formula, case, method, remark, (+1/0) charge transition level above the a-Al₂O₃ VBM [eV]
interstitial O near the a-Al₂O₃/a-SiO₂ interface, "layer: amorphous Al₂O₃, distance from interface 1: 4.7 Å, bonded atoms: 2 Al + 1 O (charge +1), 3 Al (charge -2)", TASK, one site in one model; one charge is only metastable; the glass itself may hold the carrier; includes a wider rearrangement of the stack; its depth differs with its charge; the same calculation in HSE06 missed its lab check, -0.70